Computed values

Q: What does LDA give for NbPd$_7$ (Fm$\bar{3}$m) (P = 3 GPa)?
A: The volume per atom is 14.2 Å³ per atom.